Computed values

Calculations on EuTiO3Cl (space group C2/m) with DFT-r2SCAN yield an elastic modulus c44 of 32.5 GPa, an elastic modulus c55 of 43.8 GPa, an elastic modulus c66 of 37.8 GPa, an elastic modulus c15 of -20.5 GPa, an elastic modulus c25 of 3.0 GPa and an elastic modulus c35 of -6.0 GPa.
Calculations on Ca2Ge2Si (space group C2/m) with DFT-r2SCAN yield an elastic modulus c11 of 81.4 GPa, an elastic modulus c12 of 31.7 GPa, an elastic modulus c13 of 30.0 GPa, an elastic modulus c22 of 88.6 GPa, an elastic modulus c23 of 37.8 GPa and an elastic modulus c33 of 100 GPa.
With DFT-r2SCAN, we obtain for monoclinic C1 Co1 Fe1 Ge2 La2 (space group Cm, #8) an elastic modulus c44 of 63.1 GPa, an elastic modulus c55 of 35.5 GPa, an elastic modulus c66 of 49.4 GPa, an elastic modulus c15 of -1.5 GPa, an elastic modulus c25 of 7.9 GPa and an elastic modulus c35 of -23.4 GPa.
With DFT-r2SCAN, we obtain for monoclinic Ag1 S3 Sr1 Y1 (space group C2/m, #12) an elastic modulus c46 of -0.7 GPa.
With DFT-r2SCAN, we obtain for orthorhombic In2 La5 Si1 (space group Pbam, #55) an elastic modulus c11 of 52.7 GPa, an elastic modulus c12 of 21.2 GPa, an elastic modulus c13 of 39.1 GPa, an elastic modulus c22 of 80.8 GPa, an elastic modulus c23 of 34.5 GPa and an elastic modulus c33 of 94.6 GPa.
Calculations on La8PdGa2 (space group C2/m) with DFT-r2SCAN yield an elastic modulus c46 of 1.6 GPa.
With DFT-r2SCAN, we obtain for orthorhombic Au3 Ba2 Pt1 (space group Pmm2, #25) an elastic modulus c44 of 14.3 GPa, an elastic modulus c55 of 20.4 GPa and an elastic modulus c66 of 21.7 GPa.
With DFT-r2SCAN, we obtain for rhombohedral Al1 Bi1 O3 (space group R3m, #160) an elastic modulus c11 of 306 GPa, an elastic modulus c12 of 89.9 GPa, an elastic modulus c13 of 31.9 GPa, an elastic modulus c33 of 275 GPa, an elastic modulus c44 of 40.8 GPa and an elastic modulus c14 of -38.9 GPa.
Calculations on rhombohedral La2 O6 Pt1 Zn1 (space group R-3, #148) with DFT-r2SCAN yield an elastic modulus c15 of 10.9 GPa.
With r2SCAN+rVV10, we obtain for monoclinic Ba2 Cl1 Cs1 S4 Sn1 (space group P2_1/c, #14) an elastic modulus c46 of 1.4 GPa.
With DFT-r2SCAN, we obtain for orthorhombic Al1 Au1 Tb1 (space group Pnma, #62) an elastic modulus c11 of 167 GPa, an elastic modulus c12 of 60.1 GPa, an elastic modulus c13 of 67.8 GPa, an elastic modulus c22 of 173 GPa, an elastic modulus c23 of 84.3 GPa and an elastic modulus c33 of 154 GPa.
Calculations on Ag3CoF6 (space group P21/c) with r2SCAN+U yield an elastic modulus c44 of 13.2 GPa, an elastic modulus c55 of 13.5 GPa, an elastic modulus c66 of 10.2 GPa, an elastic modulus c15 of 7.9 GPa, an elastic modulus c25 of 3.9 GPa and an elastic modulus c35 of 16.0 GPa.
With DFT-r2SCAN, we obtain for orthorhombic Ca1 Ga1 La3 Si3 (space group Pmm2, #25) an elastic modulus c44 of 34.3 GPa, an elastic modulus c55 of 30.3 GPa and an elastic modulus c66 of 65.5 GPa.
With DFT-r2SCAN, we obtain for trigonal As2 C2 Hf1 Ti3 (space group P3m1, #156) an elastic modulus c11 of 240 GPa, an elastic modulus c12 of 129 GPa, an elastic modulus c13 of 141 GPa, an elastic modulus c33 of 308 GPa, an elastic modulus c44 of 154 GPa and an elastic modulus c14 of -6.4 GPa.
With r2SCAN+U, we obtain for rhombohedral Mn1 O24 P6 Zr4 (space group R-3, #148) an elastic modulus c15 of -1.4 GPa.
With DFT-r2SCAN, we obtain for tetragonal Se3 Y4 Zn1 (space group I4/mmm, #139) an elastic modulus c11 of 182 GPa, an elastic modulus c12 of 24.5 GPa, an elastic modulus c13 of 21.1 GPa, an elastic modulus c33 of 171 GPa, an elastic modulus c44 of 30.3 GPa and an elastic modulus c66 of 29.4 GPa.